Computed values

Calculations on the lanthanum–fluorine complex (La<sub>Al</sub>–F<sub>O</sub>) in α-Al<sub>2</sub>O<sub>3</sub> (charge +1, atom: F with 3 Al at 1.92 to 2.17 Å and 1 La at 2.57 Å, part of the defect) with r²SCAN yield a net Bader charge on F in the ground state of -0.92 e.

With RPBE//rev-vdW-DF2, we obtain for the reaction SiCl3I* → SiCl2I* + Cl* on Si-terminated Mo5Si3(110) (remark: DFT didn't follow the whole path) a transition-state level on the energy profile, with the gas-phase reactant as zero of 0.70 eV.

With transition-state theory with Eckart tunneling on PBE0-D3(BJ)//ωB97X-D3(BJ), we obtain for the metathesis reaction MoHCl<sub>3</sub> + SiH<sub>4</sub> → MoH<sub>2</sub>Cl<sub>2</sub> + SiH<sub>3</sub>Cl in the gas phase (remark: not checked against measurements) a log10(k<sub>∞</sub>/cm³ molecule⁻¹ s⁻¹) at 100 °C of -24.4, a log10(k<sub>∞</sub>/cm³ molecule⁻¹ s⁻¹) at 200 °C of -22.0, a log10(k<sub>∞</sub>/cm³ molecule⁻¹ s⁻¹) at 300 °C of -20.4 and a log10(k<sub>∞</sub>/cm³ molecule⁻¹ s⁻¹) at 400 °C of -19.2.

Calculations on the recoil ejection of WCl from the surface of initially bare W(110), then modified (added Cl: 1.2 per nm²) (kick along the outward normal to the group WCl as a whole with ligands that it shared with its neighbours, which has 10 W-W and 2 Cl-W bonds to the surface and whose W lies 1.91 Å below the highest atom, 0.85 nm² cell at 0 K, one trajectory after a recoil of 11.95 eV) with r2SCAN molecular dynamics yield a maximum atomic displacement in the slab as the WCl clears the surface of 0.19 Å.

Calculations on the scandium–aluminum complex (Sc<sub>Zr</sub>–Al<sub>Zr</sub>) in monoclinic ZrO<sub>2</sub> (charge -1, spin 1/2, about C1 symmetry, nucleus: Al with 6 O at 1.86 to 2.05 Å, part of the defect, 2.05 Å from the atom with the most spin) with PBEsol on HSE06 geometries (remark: this charge is never the stable one) yield a ²⁷Al C<sub>Q</sub> of 4.12 MHz and an integrated spin magnetization in the atom's Voronoi volume of -0.007 electrons.

Calculations on the sulfur–gallium complex (S<sub>N</sub>–Ga<sub>Al</sub>) in wurtzite AlN (space group P6<sub>3</sub>mc) (charge 0, spin 1/2, about Cs symmetry, nucleus: Ga with 3 N at 1.96 to 1.97 Å, 1 S at 2.36 Å and 1 Al at 2.63 Å, part of the defect and with the most spin) with DD-PBE0 on HSE06 geometries (remark: the isotropic part lacks core polarization) yield an isotropic hyperfine parameter a(⁶⁹Ga) of 1401 MHz and a Ga-69 dipolar hyperfine constant A<sub>dip</sub> (A∥ = A<sub>iso</sub> + 2A_dip) of 78.6 MHz.

Calculations on the protonolysis reaction IrCl3 + (CH3)3CNH2 → Ir((CH3)3CNH)Cl2 + HCl in the gas phase with r2SCAN-D4//ωB97X-D3(BJ) (remark: the same calculation in ωB97M-V missed its lab check on activation energies; strong spin-orbit coupling is left out) yield an enthalpic barrier at 298 K from infinitely separated reactants along the triplet reaction path of -22.7 kJ/mol.

With r2SCAN on HSE06 geometries, we obtain for Al on Si's site next to B on C's site in 4H-SiC (space group P63mc) (4H polytype, charge -1, spin 1/2, on the hexagonal site of Si and the quasi-cubic site of C, about Cs symmetry, nucleus: C with 3 Si at 1.85 to 1.86 Å and 1 Al at 1.96 Å, 3.27 Å from the atom with the most spin, mean of 2 alike) (remark: in a test radical the isotropic part was over 25% off the all-electron value) a ¹³C Fermi contact term a of 14.5 MHz and a dipolar part of the ¹³C hyperfine interaction, (A∥ − A<sub>iso</sub>)/2 of 4.97 MHz.

Calculations on a 6-atom Mo cluster on bare Si(100), with buckled dimers (p(2×2)) (lowest form found, unreacted with the surface) with GGA-PBEsol (remark: the same calculation in r2SCAN+rVV10 missed its lab check; an atom lies within the surface; may include a change of the surface itself; rests on an intact structure that is metastable against reacting with the surface; a cluster reacted with the surface in this method; the heaped form may be barely stable, or a saddle; the flat form isn't level) yield a ΔE per atom relative to bulk metal of 1.15 eV, a cohesive energy per atom of the adsorbed cluster, including its bonding to the surface, vs. free atoms (positive = bound) of 5.97 eV and a ΔE of fission into supported clusters of size 3 and 3 of 1.38 eV.

Calculations on an O atom (bonded to 3 In and 1 Ga; 2.81 Å from the defect) at an O vacancy holding one H (charge -1; as H on metal; the missing O was bonded to 2 In and 1 Ga; nearest metals Ga at 1.6 Å, In at 1.6 Å, In at 2.8 Å, Ga at 3.2 Å and Zn at 3.5 Å) in amorphous InGaZnO_x (In/Ga/Zn molar ratio 2/1/2) with LAK on r2SCAN geometries (remark: such values missed their lab check; a learned potential made the glass; it may ionize in a larger cell; metals trap two of the electrons, and in HSE06 such forms are almost never as stable as charge +1) yield an electric quadrupole coupling constant C_Q of the O-17 nucleus of 1.64 MHz.

Calculations on the tungsten interstitial in zinc blende Si<sub>0.5</sub>Ge<sub>0.5</sub> (an ordered alloy, charge +1, spin 1/2, about C3v symmetry, nucleus: Si with 4 Ge at 2.40 to 2.43 Å and 1 W at 2.52 Å, 2.52 Å from the atom with the most spin) with HSE (remark: sensitive to the k-mesh; rough, as it's sensitive to the k-mesh; the isotropic part lacks core polarization) yield an isotropic hyperfine interaction with the ²⁹Si nucleus of 50.5 MHz and an A<sub>dip</sub>(²⁹Si) (A∥ = A<sub>iso</sub> + 2A_dip) of 0.00 MHz.

Calculations on the vacancy–nitrogen complex (V<sub>O</sub>–N<sub>O</sub>) in monoclinic HfO<sub>2</sub> (space group P2<sub>1</sub>/c) (4-fold Hf-coordinated O site (mean distance 2.20 Å) and 4-fold Hf-coordinated O site (mean distance 2.20 Å), total magnetic moment 0 μB for q = -1 and 1 μB for q = -2, metastable configuration for q = -2) with HSE (remark: the pair isn't bound at some charges; such values missed their lab check) yield a relaxation energy in charge state -1, from the equilibrium geometry of charge state -2 of 0.77 eV, a mean number of phonons emitted (Huang–Rhys factor) on relaxing in charge state -1 from the charge -2 geometry of 20, an effective vibrational quantum ħΩ at charge -1 along the generalized coordinate Q between charge states -1 and -2 of 29 meV and an effective vibrational quantum ħΩ at charge -2 along the generalized coordinate Q between charge states -1 and -2 of 28 meV.